Si27C18O45H54 model of porous organosilicate glass (SiCOH) with two methyls for every three silicon atoms, one NO molecule, single-cell bottleneck, center-to-nearest-atom distance 2.6 Å in the pristine glass, closest approach 2.72 Å between N and H by rev-vdW-DF2 on r2SCAN+rVV10 geometries (remark: not checked against measurements; the glass is a bond-switching model; the search can miss sites where the gas takes an electron or reacts; the top is approximate, as no saddle converged) -> gas permeation barrier, taken as the maximum insertion energy along the easiest path through the glass with respect to the free gas -0.14 eV, diffusion barrier (highest point on the lowest-barrier path through the glass, relative to the lowest-energy site) 0.10 eV
N on O's site in amorphous Ga-Zn oxide (Ga:Zn = 5:1), at an O site originally bonded to Ga at 1.81 Å, Ga at 1.92 Å, Zn at 2.02 Å, Fermi level at the conduction band minimum, against ½N2 and ½O2 by DD-PBE0 (remark: a learned potential made the glass; not checked against measurements, and a related check on crystals missed; a single hole may be bound too weakly; one site in one model) -> formation energy of the defect in the 0 charge state 4.49 eV
H interstitial in an amorphous In-Sc mixed oxide (In:Sc = 5:1 by moles of metal) by r²SCAN (remark: a learned potential made the glass; not checked against measurements; in r2SCAN it would probably ionise first at some sites) -> lowest single-hop barrier, standard deviation over sites (q = -1, H moves among the metals) 0.36 eV
amorphous indium gallium tin oxide (In:Ga:Sn = 4:1:1 in atomic ratio) with interstitial hydrogen by DD-PBE0 (remark: a learned potential made the glass; not checked against measurements; some of its traps are shallow in r2SCAN, and may ionise in a larger cell) -> standard deviation over samples of the +1/-1 transition level, between each charge's most stable site 0.24 eV
alpha-Al2O3 (space group R-3c), Ge on Al's site next to N on O's site, charge +1, spin 1/2, about C1 symmetry, nucleus: N with 1 Ge at 1.85 Å and 3 Al at 1.92 to 2.10 Å, part of the defect and with the most spin by DD-PBE0 on HSE06 geometries -> ¹⁴N isotropic hyperfine coupling constant 24.2 MHz, ¹⁴N anisotropic hyperfine constant b (A∥ = a + 2b) 39.3 MHz, e²Qq/h (¹⁴N) 5.46 MHz, net spin within the atom's Voronoi cell 0.830 electrons
the reaction Nb(CH3)3Cl2* + H* → Nb(CH3)2Cl2* + CH4* on Si-terminated NbSi2(10-12) precovered with 9.8 H per nm², 1.53 nm² cell by optB88-vdW//rev-vdW-DF2 (remark: the same calculation in rev-vdW-DF2 missed its lab check on clean surfaces' barriers; the layer rearranges into a higher form than its reference, and a lower one may exist) -> activation barrier from reactants adsorbed at infinite separation 0.45 eV, ΔETS relative to the clean surface (gas-phase reference for both) 0.46 eV
amorphous In-Ga-Zn oxide (In:Ga:Zn = 1:3:2), Ga atom (neighbours O at 1.82, 1.86 and 1.90 Å; H at 1.60 Å; nearest metal In at 2.97 Å; 1.6 Å from the defect) at an O vacancy holding one H (charge -1; as H on metal; the missing O was bonded to 2 In, 1 Ga and 1 Zn; nearest metals Ga at 2.1 Å, In at 2.2 Å, Zn at 2.2 Å, In at 2.4 Å and Zn at 3.2 Å) by LAK on r2SCAN geometries (remark: such values missed their lab check; a learned potential made the glass; it may ionize in a larger cell; metals trap two of the electrons, and in HSE06 such forms are almost never as stable as charge +1) -> C_Q(⁷¹Ga) -17.6 MHz, quadrupolar asymmetry 0.58
monoclinic Ga2O3, (Ca_Ga + V_Ga) complex, 4-fold O-coordinated Ga site (mean distance 1.84 Å) and 6-fold O-coordinated Ga site (mean distance 2.00 Å), total magnetic moment 1 μB for q = +1 and 2 μB for q = 0 by DD-r2SCAN + one-dimensional multiphonon theory with HSE06 coupling (remark: the same atoms are lower as another defect; the spin is unsure; may be a broken-symmetry spin state; the host also self-traps holes; from an extrapolated curve; such values missed their lab check badly, and real capture can be far faster) -> hole-capture cross section of the 0 charge state at room temperature, direct multiphonon process 2.9e-16 cm²
Mo3Al (space group Pm-3n), B migration by the interstitial mechanism, at the highest saddle for diffusion in three dimensions, B next to 3 Mo and 2 Al by r²SCAN -> closest B-Mo contact 1.97 angstrom, closest B-Al contact 2.18 angstrom, d(B–nearest ideal Mo site) 1.52 angstrom, site-to-site distance d for the B jump 1.25 angstrom
Ge(001) 2×1 surface without co-adsorbates, reaction Si2H5* → SiH(SiH3)* + H* (decomposition of an adsorbed fragment; the group's H moves to a surface Ge atom that is bonded to its site, and its Si atom bonds to a surface Ge atom that is bonded to its site) at neighbouring atoms of two dimers in one row (Ge-Si2H5 and Ge-H), in-plane supercell area 2.56 nm² by rev-vdW-DF2//r2SCAN+rVV10 (remark: not checked against measurements; a state with two lone dangling bonds may have a lower, spin-polarized form) -> reaction energy ΔE 0.17 eV
amorphous ternary oxide containing gallium and zinc in a mole ratio of 2 to 1, O atom (bonded to 1 Ga and 2 Zn; 3.63 Å from the defect) at an O vacancy holding one H (charge +1; as H on metal; the missing O was bonded to 2 Ga and 2 Zn; nearest metals Ga at 1.7 Å, Ga at 2.2 Å, Zn at 2.5 Å, Zn at 2.5 Å and Zn at 2.9 Å) by r²SCAN (remark: such values missed their lab check; a learned potential made the glass) -> ¹⁷O quadrupolar coupling constant C_Q 5.34 MHz, quadrupolar asymmetry 0.38
cleavage of W(CH3)6* into W(CH2)(CH3)5* + H* on a tetragonal WSi2(112) slab terminated by Si and pre-covered by 4.8 CH3 per nm², slab cell with a surface area of 1.24 nm² by RPBE//rev-vdW-DF2 (remark: a lower path, on which other bonds change too, may exist; the reactant is unbound in this method, so this means little) -> reaction barrier measured from the adsorbed reactant 2.95 eV
shorted MIM capacitor with a wurtzite Al0.67Sc0.33N(0001) dielectric and Mo(110) electrodes, 8 cation planes thick, ordered alloy with zigzag chains of the rarer cation, bcc Mo strained to fit the film, abrupt single-domain model, with Nb in place of the metal of the electrode's first plane at its top interface, polarized away from the top interface, at the interface that the polarization points away from by r2SCAN+rVV10 (remark: not checked against measurements) -> interlayer spacing between the last cation layer of the film and the first electrode layer 2.61 angstrom, rumpling of the electrode's first atomic plane 0.43 angstrom, QTAIM charge per unit area on the closer half of the electrode 4.71 e/nm², Bader atomic charge averaged over the film's outermost N atoms -2.11 e, maximum N–cation rumpling at the film's termination (positive for N outward) 0.85 angstrom
bixbyite Y2O3, (Ca_Y + V_O) complex, charge 0, spin 1/2, on the Y site with 6 O at a mean 2.28 Å, about C1 symmetry, nucleus: Y with 5 O at 2.20 to 2.31 Å, 4.24 Å from the atom with the most spin by PBEsol on HSE06 geometries -> net spin within the atom's Voronoi cell 0.222 electrons
isolated slab with 6 metal-atom layers built from bulk ferroelectric Pca21 Hf0.5Zr0.5O2 in the (111) orientation, polar axis c, Hf and Zr in alternate planes, with 1 × (OH⁻ added on the positive face and H⁺ added on the negative face), doped with 2 La for Hf and 1 O vacancy per 45 Å² cell, dopants in the outermost cation layer at the polarization's negative face by r2SCAN+rVV10 (remark: not checked against measurements) -> mean effective coordination number (ECoN) of La 6.35, average La–ligand distance in the first coordination shell 2.423 angstrom, ⟨q_Bader⟩ of La 2.15 e, La–La nearest-neighbour separation 3.60 angstrom, shortest La–V_O distance 3.46 angstrom, average bond vector change in regions remote from the dopants 0.01 angstrom
the reaction 2 Ru(Me-amd)2(CO)2(g) + 3/2 Si2H6(g) → Ru2Si3(s) + 4 CH3NCCH2(g) + 4 HCN(g) + 4 CO(g) + 21/2 H2(g), Me-amd: N,N'-dimethylacetamidinate by ωB97M(2) with measured sublimation enthalpies and rev-vdW-DF2's formation energy of the solid (remark: the same calculation in ωB97M-V missed its lab check) -> ΔH_rxn(298 K) 11.20 eV